Simulation summary

Task: estimate the HSE06 with r²SCAN's spin-orbit shift result for a MoTe2/MoSeTe heterobilayer.
Answer: computed lower sheet's gap 1.592 eV and computed upper sheet's gap 1.367 eV

Task: estimate the HSE06 with r²SCAN's spin-orbit shift result for a MoTeSe/CdPSe3 heterobilayer.
Answer: computed lower sheet's gap 2.368 eV and computed upper sheet's gap 1.592 eV

Q: What does HSE06 with r²SCAN's spin-orbit shift give for a MgAl2Se4/HgI2 heterobilayer?
A: The computed lower sheet's gap is 2.560 eV and the computed upper sheet's gap is 2.101 eV.

Task: estimate the HSE06 with r²SCAN's spin-orbit shift result for CdPSe3 on WS2.
Answer: computed lower sheet's gap 2.044 eV and computed upper sheet's gap 2.368 eV